Computed values

Within r2SCAN on HSE06 geometries, the magnesium-vacancy pair (Mg_In–Vac_O) in bixbyite indium(III) oxide (Ia-3) (charge +2, spin 1/2, on the In site with 6 O at a mean 2.19 Å, about C1 symmetry, nucleus: In with 6 O at 2.12 to 2.36 Å, 4.62 Å from the atom with the most spin) (remark: the isotropic part lacks core polarization) is found to have an A_iso(¹¹⁵In) of -128 MHz and an axial hyperfine parameter b for indium-115 (with A∥ = a + 2b) of 3.59 MHz.